Computed values

VMo2Ir3 (space group Pmmm) / r2SCAN / (ρλ)_max (worst transport axis): 7.76 ×10⁻¹⁶ Ω m²
Ir3 Nb1 O12 Rb2 (space group C2, No. 5) / r2SCAN / electronic DOS at the Fermi energy: 0.23 per eV per atom
Ag4 Sc1 (space group I4/mmm, No. 139) / r2SCAN / mean Bader basin volume V<sub>Bader</sub> of Sc: 11.4 Å^3 / mean Bader basin volume V<sub>Bader</sub> of Ag: 19.9 Å^3
Ba2 La3 Si7 (space group P-62m, No. 189) / r2SCAN / avg. Bader charge (Ba): 1.15 e / avg. Bader charge (La): 1.34 e / avg. Bader charge (Si): -0.91 e
Ni1 P1 Rh1 (space group P-62m, No. 189) / r2SCAN / unscreened plasma frequency: 3.03 eV / rms Fermi velocity ⟨v_F²⟩^(1/2): 3.11 ×10⁵ m/s / ρ<sub>0λ</sub> product: 18.2 ×10⁻¹⁶ Ω m² / minimum unscreened plasma frequency: 2.90 eV / largest principal plasma frequency: 3.10 eV / ρλ along the most favorable axis: 18.0 ×10⁻¹⁶ Ω m²
Al1 Ga1 In2 Te4 (space group C2, No. 5) / HSE06 / computed minimum direct band gap: 0.91 eV / computed band gap including spin-orbit coupling: 0.71 eV / computed smallest direct gap including spin–orbit coupling (SOC): 0.80 eV
Nb2 Si1 (space group I4/mcm, No. 140) / r2SCAN / electronic DOS at the Fermi energy: 0.60 per eV per atom
La2 P1 Te1 (space group R-3m, No. 166) / r²SCAN+rVV10 / N(E<sub>F</sub>) with SOC: 0.44 per eV per atom
Ag4 As1 Sb3 Sr2 (space group P-4m2, No. 115) / r²SCAN+rVV10 / reflectivity at 450 nm: 39 % / reflectivity at 550 nm: 36 % / reflectivity at 633 nm: 30 % / reflectivity at 650 nm: 31 %
La3Rh2In4 (space group P-6) / r2SCAN / imaginary part of the interband dielectric function at 0.5 eV: 60 / imaginary part of the interband dielectric function at 0.75 eV: 39 / imaginary part of the interband dielectric function at 1 eV: 22 / imaginary part of the interband dielectric function at 1.25 eV: 24 / imaginary part of the interband dielectric function at 1.5 eV: 25 / imaginary part of the interband dielectric function at 2 eV: 24
Sc1 Y1 (space group P-3m1, No. 164) / r2SCAN / cell volume per atom: 29.3 Å3/atom
Nb1 Pt6 V1 (space group P4/mmm, No. 123) / r2SCAN / imaginary part of the interband dielectric function at 3 eV: 30 / imaginary part of the interband dielectric function at 5 eV: 7.7
Ag1 La2 Pd3 Si4 (space group P-4m2, No. 115) / r2SCAN / reflectivity at 450 nm: 45 % / reflectivity at 550 nm: 46 % / reflectivity at 633 nm: 51 % / reflectivity at 650 nm: 52 %
Te6 Tl2 U1 Y2 (space group C2/m, No. 12) / r²SCAN+rVV10 / n-type DOS effective mass: 6.4 m_0 / conduction-band effective DOS at 300 K: 4e+20 cm⁻³ / ΔE to next CB (same spin): 0.00 eV / hole effective mass: 1.8 m_0 / valence band DOS mass: 1.6 m_0 / hole effective density of states (Nv) at 300 K: 5e+19 cm⁻³
RbPuGeS4 (space group P-1) / r²SCAN+rVV10 / hole effective mass m<sub>h</sub>* at 10° from the b* axis: 14 m_0 / m* of holes at 10° from the a-axis: 48 m_0
ZrGa2Al (space group P4/mmm) / r2SCAN / absolute value of the nuclear quadrupole coupling constant of aluminum: 8.40 MHz / max. NQR freq. (Al): 2.52 MHz
Rh1 Si1 Sr2 (space group R3m, No. 160) / r²SCAN+rVV10 / C<sub>11</sub>: 66.7 GPa / C<sub>12</sub>: 41.9 GPa / C<sub>13</sub>: 10.4 GPa / C<sub>33</sub>: 47.3 GPa / C<sub>44</sub>: 3.9 GPa / C<sub>14</sub>: 1.7 GPa
Ag8 Ga4 Sr1 (space group I4/mmm, No. 139) / r2SCAN / reflectivity at 450 nm: 71 % / reflectivity at 550 nm: 74 % / reflectivity at 633 nm: 74 % / reflectivity at 650 nm: 74 %
As1 Pb2 Pd3 (space group Cmc2<sub>1</sub>, No. 36) / r2SCAN / main component V<sub>zz</sub> of the EFG tensor at Pb: -33.5 ×10²¹ V/m² / Pb quadrupolar asymmetry parameter η<sub>Q</sub>: 0.98 / main component V<sub>zz</sub> of the EFG tensor at As: 6.28 ×10²¹ V/m² / As quadrupolar asymmetry parameter η<sub>Q</sub>: 0.68 / absolute value of the nuclear quadrupole coupling constant of arsenic: 47.2 MHz / max. NQR freq. (As): 25.4 MHz
Ag1 Au2 Bi2 (space group P4/mbm, No. 127) / r2SCAN / imaginary part of the interband dielectric function at 3 eV: 15 / imaginary part of the interband dielectric function at 5 eV: 5.5
Cl3 La3 O7 Si2 (space group P2<sub>1</sub>, No. 4) / r2SCAN / number of 5d electrons per lanthanum atom in filled states: 1.1 / centroid of the occupied La 5d PDOS (E<sub>VBM</sub> = 0): -2.37 eV / number of 4f electrons per lanthanum atom in filled states: 0.2 / centroid of the occupied La 4f PDOS (E<sub>VBM</sub> = 0): -1.49 eV / number of 3p electrons per silicon atom in filled states: 0.9 / centroid of the occupied Si 3p PDOS (E<sub>VBM</sub> = 0): -3.85 eV
Ni4 Rh1 Si3 Y2 (space group P-4m2, No. 115) / r2SCAN / cell volume per atom: 14.9 Å3/atom
G-phase Sc<sub>6</sub>Ni<sub>16</sub>Ge<sub>7</sub> / r2SCAN / nearest-neighbour Ni–Ge distance: 2.36 Å / nearest-neighbour Sc–Ni distance: 2.75 Å
Ca2 In1 (space group P6<sub>3</sub>/mmc, No. 194) / r2SCAN / unscreened intraband plasma energy: 3.06 eV / minimum unscreened plasma energy over polarizations: 2.42 eV / first (lowest) plasmon energy: 10.56 eV / plasmonic FOM (−Re ε/Im ε) at 633 nm: 0.51 / solar-weighted absorptance of an optically thick sample: 43 % / visible light transmittance of a 10 nm film: 36 %